Simulation summary

At the r2SCAN level, an isolated 0.76 nm thick (100) slab of cubic Rh (Fm3̄m) (4 atomic layers, with 6.9 F atoms/nm² adsorbed in an ordered layer on the top face) (remark: magnetic here, unlike the bulk, perhaps spuriously) shows a relaxed interlayer distance between layers 1 and 2 from the top of 1.874 Å, a relaxed interlayer distance between layers 2 and 3 from the top of 1.904 Å and a relaxed interlayer distance between layers 3 and 4 from the top of 1.832 Å. According to r2SCAN, an isolated 1.84 nm thick (111) slab of cubic CoSi₂ (Fm3̄m) (18 atomic layers, both faces Si-terminated and cut 0.77 Å above the next Co layer, with 8.2 H atoms/nm² adsorbed in an ordered layer on the top face) has a relaxed interlayer distance between layers 1 and 2 from the top of 0.457 Å, a relaxed interlayer distance between layers 2 and 3 from the top of 0.913 Å and a relaxed interlayer distance between layers 3 and 4 from the top of 1.500 Å.